DFT results

Within DFT-PBEsol, the band of the rock of CH2 bonded to two C (the 4th highest in wavenumber of 5 such; one mode per cell) at the reacting site after the step O-H* + Ir(EtCp)(cod) → O-Ir(cod)* + EtCpH (cod = 1,5-cyclooctadiene) on α-cristobalite SiO₂(101) surface with 4.9 single silanol groups per nm² (simulation cell of 1.6 nm²) (remark: not checked against measurements; another conformer than in r2SCAN+rVV10; the product may have lower forms) is found to have an IR intensity per cell from the dynamic dipole normal to the surface of 0.0 km/mol.